DFT results

| Crystal | Space group | Theory | Adsorption energy of H by the try's functional [eV] | Adsorption energy of CO by the try's functional [eV] | Adsorption energy of H less that of CO by the try's functional [eV] |
|---|---|---|---|---|---|
| Ac₂BiTe (101̄4) | No. 166 | r2SCAN | 0.05 | -0.63 | 0.68 |